LaScAl2 (space group Fm-3m), Ti substituting for Sc, 1 in 8 by r2SCAN+rVV10 => near-Fermi-level density of states (DOS, window half-width ≈ 0.4 eV) 0.551 states/eV per atom
CoCuAl2 (space group Fm-3m), Zn substituting for Cu, 1 in 8 by BEEF-vdW => near-Fermi-level density of states (DOS, window half-width ≈ 0.4 eV) 0.533 states/eV per atom
Ge3Si2C (space group P3m1, #156), Al incorporated on the Si sublattice (AlSi) (site 1 of 2), 1-in-18 replacement by DFT (LDA) => near-Fermi-level density of states (DOS, window half-width ≈ 0.4 eV) 0.082 states/eV per atom
NiCu3O6 (space group Cmmm) by DFT-PBEsol => near-Fermi-level density of states (DOS, window half-width ≈ 0.4 eV) 0.715 states/eV per atom, spin polarization near E_F -5.78 %, highest spin moment of any atom 0.540 μB
Ca2RhIr3Sn4 (space group P-4m2, #115), neutral Sn-site vacancy (VSn) (site 2 of 3), 30-atom supercell by SG4 => near-Fermi-level density of states (DOS, window half-width ≈ 0.4 eV) 0.487 states/eV per atom
ordered CaPdAs0.25P0.75 (space group Fmm2, #42) by DFT-r2SCAN => near-Fermi-level density of states (DOS, window half-width ≈ 0.4 eV) 0.417 states/eV per atom, E_mix (ref. CaPdAs and CaPdP, both P-6m2) 0.929 meV/atom
ScHfRuNi (space group F-43m, #216), Au incorporated on the Ru sublattice (AuRu), 1-in-8 replacement by HSEsol => near-Fermi-level density of states (DOS, window half-width ≈ 0.4 eV) 0.532 states/eV per atom
Ge8Si5C3 (space group Cm, #8) by GFN1-xTB (tight binding) => near-Fermi-level density of states (DOS, window half-width ≈ 0.4 eV) 0.185 states/eV per atom
Hf3Zr3TiN8 (space group R-3m, #166), neutral C at an interstitial site (C_i), 60-atom supercell by DFT-HSE06 => near-Fermi-level density of states (DOS, window half-width ≈ 0.4 eV) 0.154 states/eV per atom
Ga4Al2N5As (space group P3m1, #156) by DFT-r2SCAN => near-Fermi-level density of states (DOS, window half-width ≈ 0.4 eV) 0.081 states/eV per atom
PdZn7 (space group Fm-3m, #225) by DFT (LDA) => near-Fermi-level density of states (DOS, window half-width ≈ 0.4 eV) 0.256 states/eV per atom
L12 Ni3Si, Ti incorporated on the Si sublattice (TiSi), 1-in-8 replacement by DFT-r2SCAN => near-Fermi-level density of states (DOS, window half-width ≈ 0.4 eV) 0.604 states/eV per atom
La2AgZn3Ga4 (space group P-4m2) by SOGGA => near-Fermi-level density of states (DOS, window half-width ≈ 0.4 eV) 0.375 states/eV per atom
CoCuSnBi (space group P3m1, #156), neutral Bi-site vacancy (VBi), 36-atom supercell by DFT-HSE06 => near-Fermi-level density of states (DOS, window half-width ≈ 0.4 eV) 0.450 states/eV per atom
WZnAl2 (space group I4/mmm, #139), Ga incorporated on the Al sublattice (GaAl), 1-in-18 replacement by DFT-r2SCAN => near-Fermi-level density of states (DOS, window half-width ≈ 0.4 eV) 0.078 states/eV per atom
TaWSe3Te (space group P3m1, #156) by HSE03 => near-Fermi-level density of states (DOS, window half-width ≈ 0.4 eV) 0.353 states/eV per atom
Ti3NbGe5Si3 (space group P2), neutral Ge vacancy (next to 5 Ge, 2 Nb and 3 Ti), 36-atom cell by DFT-r2SCAN => near-Fermi-level density of states (DOS, window half-width ≈ 0.4 eV) 0.383 states/eV per atom
Mg2La3Ga9 (space group C2/m) by HISS => near-Fermi-level density of states (DOS, window half-width ≈ 0.4 eV) 0.285 states/eV per atom
Au2Cu2Sn3Bi (space group P3m1, #156), neutral antisite Sn on the Au sublattice (SnAu) (next to 3 Bi, 2 Cu and 3 Sn), 32-atom supercell by DFT-PBEsol => near-Fermi-level density of states (DOS, window half-width ≈ 0.4 eV) 0.408 states/eV per atom
YTaN2 (space group P63/mmc), Gd substituting for Y, 1 in 8 by DFT-HSE06 => near-Fermi-level density of states (DOS, window half-width ≈ 0.4 eV) 0.027 states/eV per atom, spin polarization near E_F 8.50 %, total magnetic moment per cell 7.021 μB, highest spin moment of any atom 6.941 μB
Heusler Co2MnGa (space group Fm-3m, #225), Re incorporated on the Mn sublattice (ReMn), dopant: Re, 25% by r2SCAN+SOC => near-Fermi-level density of states (DOS, window half-width ≈ 0.4 eV) 0.566 states/eV per atom, total magnetic moment per cell 16.45 μB, highest spin moment of any atom 3.264 μB, maximum magnitude of the site-projected orbital moment 0.072 μB
Ca5MgGa2 (space group Fmmm, #69), neutral antisite Ga on the Ca sublattice (GaCa) (14-fold site), 32-atom supercell by DFT-r2SCAN => near-Fermi-level density of states (DOS, window half-width ≈ 0.4 eV) 0.749 states/eV per atom
YPt5As (space group P4/mmm, #123) by rev-vdW-DF2 => near-Fermi-level density of states (DOS, window half-width ≈ 0.4 eV) 0.270 states/eV per atom
Pt7Cu5 (space group Pmm2, #25), Co incorporated on the Pt sublattice (CoPt) (site 5 of 5), dopant: Co, 14.3% by DFT-PBEsol => near-Fermi-level density of states (DOS, window half-width ≈ 0.4 eV) 0.809 states/eV per atom, spin polarization near E_F -26.48 %, total magnetic moment per cell 2.404 μB, highest spin moment of any atom 1.873 μB
Pd5SnSi (space group P4/mmm, #123), neutral Si-site vacancy (VSi), 28-atom supercell by r2SCAN+rVV10 => near-Fermi-level density of states (DOS, window half-width ≈ 0.4 eV) 0.370 states/eV per atom
hexagonal ZrO by DFT (LDA) => near-Fermi-level density of states (DOS, window half-width ≈ 0.4 eV) 0.110 states/eV per atom
Sc3URe8 (space group P3m1, #156) by DFT-r2SCAN => near-Fermi-level density of states (DOS, window half-width ≈ 0.4 eV) 0.813 states/eV per atom, spin polarization near E_F 3.34 %, highest spin moment of any atom 1.772 μB
Ni3O8 (space group R-3, #148), S incorporated on the O sublattice (SO) (4-fold site), 1-in-24 replacement by DFT-HSE06 (remark: not the ground state) => near-Fermi-level density of states (DOS, window half-width ≈ 0.4 eV) 0.144 states/eV per atom, spin polarization near E_F 99.97 %, total magnetic moment per cell 12 μB, highest spin moment of any atom 1.605 μB
Ti10Ga3As3 (space group P-62m, #189), neutral interstitial Ti (Ti_i), 48-atom supercell by DFT-PBEsol => near-Fermi-level density of states (DOS, window half-width ≈ 0.4 eV) 0.777 states/eV per atom
CrPd14Te (space group P4/mmm, #123) by DFT-r2SCAN => near-Fermi-level density of states (DOS, window half-width ≈ 0.4 eV) 1.140 states/eV per atom, spin polarization near E_F 21.13 %, highest spin moment of any atom 3.456 μB
Co7Al (space group Fm-3m), Ga substituting for Co (next to 12 Co), 1 in 28 by DFT-PBEsol => near-Fermi-level density of states (DOS, window half-width ≈ 0.4 eV) 1.363 states/eV per atom, spin polarization near E_F -52.30 %, highest spin moment of any atom 1.531 μB
Zr3In2Al (space group P4/mmm), neutral Al-on-Zr antisite (next to 8 In and 4 Zr), 24-atom cell by TASK => near-Fermi-level density of states (DOS, window half-width ≈ 0.4 eV) 0.484 states/eV per atom